DFT results

compound	system	theory	remark	0 K bond dissociation energy [eV]
gas-phase dissociation YCl2(OEt) → YCl(OEt) + Cl	-	B2GP-PLYP-D3(BJ)//ωB97X-D3(BJ)	not checked against measurements	5.24
unimolecular decomposition of CF₃CH₂CHF₂(g) to CHF₂CH₂CF₂(g) and F(g)	parent molecule: 1,1,1,3,3-pentafluoropropane	r2SCAN-D4//ωB97X-D3(BJ)	not checked against measurements	5.23
the gas-phase dissociation SrF2 → SrF + F	-	CCSD(T)//ωB97X-D3(BJ)	not checked against measurements	5.87
gas-phase dissociation B(vinyl)Cl2 → B(vinyl)Cl + Cl	-	B2GP-PLYP-D3(BJ)//ωB97X-D3(BJ)	not checked against measurements	5.14
gas-phase dissociation Me2C=CH2 → CH3C(CH)CH3 + H	parent molecule: isobutene	ωB97M-V//ωB97X-D3(BJ)	not checked against measurements	4.79
the gas-phase dissociation Re(OH) → Re + OH	-	CCSD(T)//ωB97X-D3(BJ)	not checked against measurements; includes a large, rough spin-orbit shift	3.42
unimolecular decomposition of FeCl(CO)₄(g) to Fe(CO)₄(g) and Cl(g)	-	PBE0-D3(BJ)//ωB97X-D3(BJ)	not checked against measurements; a ground state's spin is unsure	3.07
the gas-phase dissociation GaF(OH)2 → Ga(OH)2 + F	-	B2GP-PLYP-D3(BJ)//ωB97X-D3(BJ)	not checked against measurements	5.35
gas-phase dissociation B(tBu)Cl2 → BCl2 + tBu	-	CCSD(T)//ωB97X-D3(BJ)	not checked against measurements	4.18
unimolecular decomposition of SFBr(g) to SBr(g) and F(g)	-	ωB97M-V//ωB97X-D3(BJ)	not checked against measurements	3.50
gas-phase dissociation HfCpF → HfCp + F	-	PBE0-D3(BJ)//ωB97X-D3(BJ)	not checked against measurements	6.82
gas-phase dissociation SiMeF3 → SiMeF2 + F	-	ωB97M-V//ωB97X-D3(BJ)	not checked against measurements	7.07
unimolecular decomposition of CH₂FCF₃(g) to CH₂FCF₂(g) and F(g)	parent molecule: 1,1,1,2-tetrafluoroethane	B2GP-PLYP-D3(BJ)//ωB97X-D3(BJ)	not checked against measurements	5.26
gas-phase dissociation AlH(NMe2)2 → Al(NMe2)2 + H	-	PBE0-D3(BJ)//ωB97X-D3(BJ)	not checked against measurements	3.51
unimolecular decomposition of CH₃CF₃(g) to CF₃CH₂(g) and H(g)	parent molecule: 1,1,1-trifluoroethane	r2SCAN-D4//ωB97X-D3(BJ)	not checked against measurements	4.27
gas-phase dissociation i-C3F7CN → i-C3F7 + CN	parent molecule: heptafluoroisobutyronitrile	B2GP-PLYP-D3(BJ)//ωB97X-D3(BJ)	not checked against measurements	4.79